DFT results

Q: What does ωB97M-V//r2SCAN+rVV10 give for the reaction O-H* + SiMe3(NMe2) → O-SiMe3* + HNMe2 (SiMe3(NMe2) = (dimethylamino)trimethylsilane) on amorphous WO$_{3}$ with 4.1 OH/nm² (model of the native oxide on W) (1.46 nm² periodic slab model) (remark: not checked against measurements; one patch of a glass that a learned potential made)?
A: The reaction energy (from the separated reactants to the adsorbed products) is -0.90 eV, the reaction energy (from the separated reactants to the separated products) is -0.73 eV and the desorption energy of the gaseous product is 0.18 eV.